First-principles data

The (100) surface plane of Nb-Mo-Rh compound Nb2MoRh (P4/mmm) (outermost layer half a layer of Nb, subsurface MoRh) was studied in DFT-r2SCAN, where its work function Φ equals 3.76 eV.
Within DFT-r2SCAN, the (101) surface plane of La-Au-In compound LaAu2In2 (I4/mmm) (outermost layer La, subsurface In) is found to have a work function Φ of 2.87 eV.